DFT results

Q: What does r2SCAN give for Ga3B3As4Sb2 in P3m1 (-3.6% biaxial strain in the (0001) plane) (remark: doubtful)?
A: The shortest distance from Sb to its first shell of neighbours is 2.258 Å.

Task: estimate the r2SCAN result for Ga8P4As3Sb in P3m1, No. 156 (+1% uniaxial strain along [11-20]) (remark: doubtful: the k-mesh, or the interpolation on it, may be too coarse).
Answer: shortest distance from Sb to its first shell of neighbours 2.537 Å and longest distance from Sb to its first shell of neighbours 2.644 Å

Q: What does r2SCAN give for In5AlP4Sb2 in Cm, No. 8?
A: The shortest distance from Sb to its first shell of neighbours is 2.633 Å and the longest distance from Sb to its first shell of neighbours is 2.831 Å.

Task: estimate the r2SCAN result for Ti4Ru6Bi2SbAs in Cm, No. 8.
Answer: shortest distance from Sb to its first shell of neighbours 2.596 Å and longest distance from Sb to its first shell of neighbours 3.090 Å